First-principles data

Formula; System; Functional; Remark; Result
adsorbate-free rutile-type TiO2(110); ordered monolayer of the thiol C6HF5S (R-SH → RS* + H*, R = pentafluorophenyl, H* on a surface anion); rev-vdW-DF2; "not checked against measurements; sensitive to the slab's thickness; a small difference, which magnifies errors; at one density or more, not every molecule is bonded to the surface; at one density or more, protons moved, so the layer isn't quite the equation's product"; differential reaction energy per molecule from 2.61 to 3.49 molecules/nm² (negative = favorable) -0.8 eV
bare CoSi2(111), ending in a Si-Co-Si trilayer; ordered monolayer of the phosphonic acid C8H19O3P (R-PO(OH)2 → RPO3H* + ½ H2, R = octyl); BEEF-vdW on rev-vdW-DF2 geometries; "not checked against measurements; a small difference, which magnifies errors; at one density or more, a packing that reacted further is lower, so the layer may not last; at one density or more, a proton has passed between the heads, so the equation gives their average form; at one density or more, includes a rearrangement of the surface"; differential reaction energy per molecule from 3.28 to 4.10 molecules/nm² (negative = favorable) -2.1 eV
clean Pt(111); ordered monolayer of the carboxylic acid C5H10O2 (R-COOH → RCOO* + ½ H2, R = butyl); rev-vdW-DF2; "not checked against measurements; a small difference, which magnifies errors"; "differential reaction energy per molecule from 3.75 to 4.28 molecules/nm² (negative = favorable) -1.2 eV; differential reaction energy per molecule from 4.28 to 5.00 molecules/nm² (negative = favorable) 0.2 eV"
clean Cu(100); ordered monolayer of the amine C10H6F17N (R-NH2 → RNH2*, R = 1H,1H,2H,2H-perfluorodecyl); BEEF-vdW on rev-vdW-DF2 geometries; "not checked against measurements; a small difference, which magnifies errors"; "differential reaction energy per molecule from 2.25 to 2.63 molecules/nm² (negative = favorable) -1.4 eV; differential reaction energy per molecule from 2.63 to 3.16 molecules/nm² (negative = favorable) -0.8 eV"
clean Ta(110); ordered monolayer of the carboxylic acid C7H5F9O2 (R-COOH → RCOO* + ½ H2, R = 1H,1H,2H,2H-perfluorohexyl); BEEF-vdW on rev-vdW-DF2 geometries; "not checked against measurements; a small difference, which magnifies errors; at one density or more, a carboxylate has bent over, and binds through its carbon too"; "differential reaction energy per molecule from 2.61 to 3.26 molecules/nm² (negative = favorable) -5.1 eV; differential reaction energy per molecule from 3.26 to 3.72 molecules/nm² (negative = favorable) -2.1 eV"
clean Ag(111); ordered monolayer of the thiol C7H8S (R-SH → RS* + ½ H2, R = benzyl); optB88-vdW on rev-vdW-DF2 geometries; "not checked against measurements; without the metal adatoms that real thiolates bind; a small difference, which magnifies errors"; "differential reaction energy per molecule from 3.47 to 3.97 molecules/nm² (negative = favorable) -1.8 eV; differential reaction energy per molecule from 3.97 to 4.63 molecules/nm² (negative = favorable) -1.8 eV"
clean Au(111); ordered monolayer of the alcohol C8H18O (R-OH → RO* + ½ H2, R = octyl); BEEF-vdW on rev-vdW-DF2 geometries; "not checked against measurements; without the herringbone reconstruction; a small difference, which magnifies errors"; "differential reaction energy per molecule from 3.92 to 4.58 molecules/nm² (negative = favorable) -0.1 eV; differential reaction energy per molecule from 4.58 to 5.49 molecules/nm² (negative = favorable) 1.5 eV"
bare rutile SnO2(110); ordered monolayer of the phosphonic acid C12H24F3O3P (R-PO(OH)2 → RPO3H* + H*, R = 12,12,12-trifluorododecyl, H* on a surface anion); r2SCAN+rVV10 on rev-vdW-DF2 geometries; "not checked against measurements; sensitive to the slab's thickness; a small difference, which magnifies errors; at one density or more, not every molecule is bonded to the surface; at one density or more, a proton has passed between the heads, so the equation gives their average form"; differential reaction energy per molecule from 3.11 to 4.66 molecules/nm² (negative = favorable) -2.1 eV
clean W(110); ordered monolayer of the thiol C6H6S (R-SH → RS* + ½ H2, R = phenyl); BEEF-vdW on rev-vdW-DF2 geometries; "not checked against measurements; a small difference, which magnifies errors; at one density or more, a ring has leant over, and binds through its carbons"; "differential reaction energy per molecule from 3.54 to 4.04 molecules/nm² (negative = favorable) -0.2 eV; differential reaction energy per molecule from 4.04 to 4.72 molecules/nm² (negative = favorable) -3.7 eV"
clean TiN(100) surface; ordered monolayer of the carboxylic acid C13H23F3O2 (R-COOH → RCOO* + ½ H2, R = 12,12,12-trifluorododecyl); optB88-vdW on rev-vdW-DF2 geometries; "not checked against measurements; a small difference, which magnifies errors"; "differential reaction energy per molecule from 3.20 to 3.74 molecules/nm² (negative = favorable) -4.1 eV; differential reaction energy per molecule from 3.74 to 4.48 molecules/nm² (negative = favorable) -4.3 eV"
clean Ru(10-10); ordered monolayer of the carboxylic acid C9H18O2 (R-COOH → RCOO* + ½ H2, R = octyl); BEEF-vdW on rev-vdW-DF2 geometries; "not checked against measurements; a small difference, which magnifies errors"; differential reaction energy per molecule from 3.49 to 4.36 molecules/nm² (negative = favorable) -2.3 eV
4H-SiC(0001), with one OH on each top Si atom; ordered monolayer of the aminosilane C15H35NSi (O-H* + R-SiMe2(NMe2) → O-SiMe2R* + HNMe2, R = undecyl); BEEF-vdW on rev-vdW-DF2 geometries; "not checked against measurements; on the hexagonally stacked one of this polytype's two terraces; a small difference, which magnifies errors"; differential reaction energy per molecule from 2.04 to 2.44 molecules/nm² (negative = favorable) 1.0 eV